Within HISS, C4H10Cl2N10Zn [C2/c] (under 4 GPa pressure) is found to have a calculated smallest direct gap of 6.378 eV.

Within HSE12, PdSe2 [Fd-3m] is found to have a calculated smallest direct gap of 1.179 eV.